DFT results

crystal & space group & system & theory & result \\
\hline
La3ZrO & Pm-3m & - & r2SCAN+rVV10, harmonic & lowest optical phonon at Γ (negative if imaginary) by r2SCAN 81 cm⁻¹; highest phonon at Γ without the LO shift by r2SCAN 309 cm⁻¹; lowest phonon among the waves that double the cell (negative if imaginary) by r2SCAN 28 cm⁻¹; most imaginary phonon (negative, or 0 if there is none) by r2SCAN 0 cm⁻¹; top of the phonon spectrum by r2SCAN 362 cm⁻¹; mean phonon frequency by r2SCAN 140 cm⁻¹ \\
MgHgCd2S4 & I-42m & - & HSE06 & formation energy -0.84 eV/atom \\
Sr$_3$MgZr$_4$As$_8$O$_{32}$ & Cm, #8 & spin-unpolarized & r2SCANh & calculated band gap 4.80 eV \\
Y$_3$O$_4$Br & Cmcm, #63 & - & HSE06 & calculated least direct gap 5.78 eV; calculated band gap with spin-orbit coupling 5.77 eV \\